Simulation summary

Within r2SCAN molecular dynamics, the recoil ejection of InF from the surface of clean amorphous InGaZnO$_4$ after addition of HF at 3.4 nm⁻² (T = 0 K, supercell area 1.16 nm², one trajectory following a 13.99 eV outward normal recoil of the whole InF species, with its In atom 1.92 Å deeper than the topmost atom and 4 In–O bonds to the surface) (remark: a learned potential made the glass) is found to have an angle of its flight from the normal (as the InF(OH) comes clear) of 5 degrees, a kinetic energy of its lateral motion (as the InF(OH) comes clear) of 0.01 eV, a kinetic energy of its rotation and vibration (as the InF(OH) comes clear) of 0.66 eV, a kinetic energy of the slab (as the InF(OH) comes clear) of 2.05 eV and a largest displacement in the slab (as the InF(OH) comes clear) of 3.16 Å.
Within HSE06, a substitutional Co impurity at the Si site (CoSi) in sinoite (disilicon dinitride oxide) (charge +1, spin 3, about C1 symmetry, nucleus: Si with 1 O at 1.63 Å and 3 N at 1.71 Å, 3.18 Å from the atom with the most spin) (remark: the isotropic part lacks core polarization) is found to have an isotropic ²⁹Si hyperfine coupling a of -1.82 MHz and an axial ²⁹Si hyperfine coupling b (A∥ = a + 2b) of -0.76 MHz.
tetragonal WNi$_4$ (#87) was studied in PBEsol (remark: not checked against measurements), where its Fermi surface area summed over both spins equals 25.8 Å⁻², its mean Fermi velocity equals 2.55 ×10⁵ m/s and its density of states at the Fermi level equals 0.955 states/(eV atom).
the loss of one H atom from adsorbed NH$_3$ to the Ru(0001) surface, leaving NH$_2$* and H*, at a CO precoverage of 9.8 per nm² (slab cell with a surface area of 1.02 nm²) was studied in rev-vdW-DF2 (remark: not checked against measurements), where its reaction energy (each species adsorbed separately) equals 0.50 eV.
gaseous InCpCl2 (name: dichloro(cyclopentadienyl)indium) was studied in G0W0@ωB97X-D3(BJ)//ωB97X-D3(BJ), where its binding energy of occupied level 1 (counted from the highest, with levels of like energy grouped) equals 9.3 eV.
An O atom (bonded to 3 In and 1 Ga; 3.09 Å from the defect) at an O vacancy (charge 0; the missing O was bonded to 4 In; nearest metals In at 1.6 Å, In at 2.2 Å, In at 2.2 Å, In at 2.6 Å and In at 3.6 Å) in amorphous In-Ga oxide (In:Ga = 2:1) was studied in LAK on r2SCAN geometries (remark: such values missed their lab check; a learned potential made the glass), where its quadrupole coupling C_Q of ¹⁷O equals 2.90 MHz.
Pt2Si (I4/mmm) (in tension along [100], other stresses relaxed) was studied in r2SCAN, where its lowest phonon frequency (over a small supercell's wavevectors without the translations, negative if imaginary, at 9.4% tensile strain) equals 1.56 THz.
a free-standing (101) film of 6 cation layers cut from anatase (I41/amd) TiO2 (2×1 cell, bare, doped with 1 N for O and 1 F for O per 39 Å² cell, dopants in the outermost cation layer) was studied in one-shot HSE06 on r2SCAN+rVV10 orbitals and geometries (remark: the same calculation in r2SCAN+rVV10 missed its lab check), where its segregation energy from the film's middle (negative if favorable) equals -0.381 eV per N.
Within finite-field PBEsol, those unreacted O-H bonds that were held in place (4 per cell) around the step O-H* + MoO2Cl2 → O-MoO2Cl* + HCl on OH-terminated Si(111) (one OH per surface Si atom) (1.2 nm² per periodic cell) (remark: not checked against measurements; an idealized termination; each bond is taken as a local mode) is found to have a summed infrared intensity of their stretches (before the step, field normal to the surface) of 51 km/mol.
Within r2SCAN, interstitially incorporated Sn in amorphous W$_{36}$Si$_{14}$N$_{50}$ (optimized from starting points in the largest free-volume pockets, avg. over sites) (remark: a learned potential made the glass) is found to have a Bader charge of Sn (at the easiest hop's saddle) of 1.09 e, a Bader volume of Sn (at the easiest hop's saddle) of 18.4 Å³, a magnetic moment of Sn (at the easiest hop's saddle) of 0 μB and a distance from Sn to its nearest atom (at the easiest hop's saddle) of 2.20 Å.
Within ωB97M-V/SMD//B3LYP-D4, the aqueous cleavage of the Mo-O bond of MoO2(OH)-OMoO2OH (a cluster model of MoO3) by F⁻ (1 further explicit water, etchant at 1 mol/L, a path on which the metal first binds the new group) (remark: this method missed its lab check; includes the metal's uptake of water; the metal may hold too few waters; with so few waters the separated reactants lie too high, so the etchant seems too reactive; forms with a further bridge, which can be much lower, were left out) is found to have a Gibbs energy of the reactant complex relative to the separated reactants (25 °C) of -56.4 kJ/mol, a Gibbs energy of the first transition state relative to the separated reactants (Mo-F forms and H transfer, 25 °C) of -48.2 kJ/mol, a Gibbs energy of the intermediate relative to the separated reactants (with the bond whole and a new group other than water on the metal, 25 °C) of -80.4 kJ/mol, a Gibbs energy of the second transition state relative to the separated reactants (Mo-O breaks and 2 H transfers, 25 °C) of -40.4 kJ/mol and a Gibbs energy of the product complex relative to the separated reactants (25 °C) of -56.4 kJ/mol.
Within binary-encounter-Bethe (BEB) theory on G0W0 levels//ωB97X-D3(BJ), gaseous ZrF4(PH3) (name: tetrafluoro(phosphine)zirconium) (remark: not checked against measurements) is found to have a peak total electron-impact ionization cross section of 12.8 Å² and an electron energy at the peak of the ionization cross section of 98 eV.
A surface Hf atom (bonded to 4 O and 2 F, and to Cl of the adsorbate; 1.0 Å below the adsorbate-free surface's top heavy atom; Hf-O 2.02 to 2.24 Å, Hf-F 2.08 to 2.11 Å, Hf-adsorbate Cl 2.75 Å) beside intact adsorbed AlCl3 on fluorinated m-HfO$_2$(001) with 7.6 bridging F/nm² (areal coverage of 0.95 per square nanometer) was studied in HSE06 ΔSCF on r2SCAN+rVV10 geometries (remark: its lab check passed, but had no case like this; one of several forms of this termination; the surface is metastable, as it has a lower form; less sure for a transition metal in a compound), where its core-level Hf 4f7/2 binding-energy shift (relative to the substrate's own line) equals 0.68 eV.
Within PBEsol on rescaled r2SCAN geometries, an unsupported (101) film with a thickness of 1.22 nm, made of tetragonal zirconium trialuminide (#139) (D0₂₃ structure, symmetric Al-terminated slab of 25 layers, cut 0.49 Å above the next Al atomic plane) (remark: this method missed its lab check on elements' work functions) is found to have a work function of 4.64 eV.
The band of the symmetric Mo-S stretch of SH bonded to three Mo (one mode per cell) at the reacting site after the step H2S → SH* + H* (H2S dissociates at a bond to H) on Mo(110), with half a layer of O in threefold hollows (2×1) (1.1 nm² cell) was studied in PBEsol (remark: not checked against measurements; the product may have lower forms), where its infrared intensity (per cell, field normal to the surface) equals 1.1 km/mol.
Within ωB97M-V/SMD//B3LYP-D4, the first intermediate in the aqueous cleavage of the Si-Ge bond of Si(OH)3-Ge(SiH3)3 (a cluster model of SiGe) by water (3 further explicit waters, in pure water, associative path; at this point: adduct) is found to have a Si-Ge Wiberg bond order (bond to the leaving group) of 0.82, an intrinsic atomic orbital charge on the central Si of 1.59 e and an intrinsic atomic orbital charge on the leaving Ge of -0.38 e.
S$_\text{i}$ diffusion in tetragonal ruthenium dioxide (#136) (along the axis of easiest diffusion, little anisotropy) was studied in r2SCAN+rVV10 + harmonic transition-state theory on rescaled r2SCAN geometries and vibrations (remark: not checked against measurements; run without spin, though r2SCAN would give the crystal moments; a lower path may have been missed; most of the impurity would be trapped at vacancies, so a measured diffusivity would be lower), where its log10 of the diffusivity in m²/s (100 °C) equals -27.9, its log10 of the diffusivity in m²/s (400 °C) equals -18.3, its log10 of the diffusivity in m²/s (800 °C) equals -13.8, its activation energy of diffusion (Arrhenius slope at 400 °C) equals 1.60 eV and its log10 of the diffusion prefactor D0 in m²/s (400 °C) equals -6.3.
Within r2SCAN, the complex formed by a substitutional Be impurity at the B site and H at an interstitial site (Be$_\text{B}$–H$_\text{i}$) in cubic boron arsenide (#216) (charge 0, Cs symmetry, atom: the defect's H, with 1 Be and 1 As as neighbours) is found to have a bond angle Be-H-As of 104 degrees.
a shorted capacitor of polar (Pca21) Hf0.5Zr0.5O2 (001) between N-ended TiN(111) electrodes (8 cation planes thick, ordered alloy, rock-salt TiN strained to fit the film, abrupt single-domain model, polarization counted from cubic fluorite, with 1 O added for each outermost cation at its top interface, polarized toward the top interface) was studied in LDA on r2SCAN+rVV10 geometries (remark: not checked against measurements; an electrode reconstructed; an electrode reconstructed in the reference capacitor), where its shift of the top interface's electron barrier from the stoichiometric interface's equals -1.84 eV.
the HOCl + SiH$_2$(GeH$_3$)$_2$ reaction yielding HCl + SiH(OH)(GeH$_3$)$_2$ in water (in pure water, 1 M undissociated molecules, continuum solvation only) was studied in ωB97M-V/C-PCM//B3LYP-D4 (remark: checked against only a few measurements), where its Gibbs energy of reaction at 25 °C equals -317.1 kJ/mol.
Within RPBE//r2SCAN+rVV10, the reaction N-H* + SiH3(NiPr2) → N-SiH3* + HNiPr2 (first ligand exchange) on TiN(111) surface with every next-layer N site occupied by NH (in-plane supercell area 0.93 nm²) (remark: not checked against measurements) is found to have an adsorption energy before reaction (negative if bound) of 0.52 eV, a reaction energy (from the separated reactants to the separated products) of -0.52 eV, a reaction energy (from the separated reactants to the adsorbed products, before desorption) of 0.05 eV and a desorption energy of the gaseous product of -0.57 eV.
The etch step (*Ge)2(*GeH)GeF + H2O(g) → (*Ge)2GeF(OH) + *GeH2 (H2O breaking the Ge-Ge dimer bond) on (100) germanium with a 2×1 dimer reconstruction and every dimer atom singly H-terminated (A$_{cell}$ = 1.28 nm²) was studied in r2SCAN+rVV10 (remark: this method missed its lab check on barriers), where its activation barrier (from the adsorbed state) equals 1.12 eV.
the reaction 5 MoH2Cp2(g) + 3 SiH3CH3(g) → Mo5Si3(s) + 53/5 CpH(g) + 36/5 H2(g) was studied in ωB97M-V with measured sublimation enthalpies and rev-vdW-DF2's formation energy of the solid (remark: this method missed its lab check), where its reaction enthalpy at 298 K equals -2.67 eV.
Pt on Li's site in ferroelectric LiTaO3 (R3c) was studied in r2SCAN (remark: the spin is unsure), where its unpaired electrons (charge +6) equals 3, its unpaired electrons (charge +5) equals 2, its unpaired electrons (charge +4) equals 1, its unpaired electrons (charge +3) equals 0.0, its unpaired electrons (charge +1) equals 0.0 and its unpaired electrons (charge -1) equals 0.0.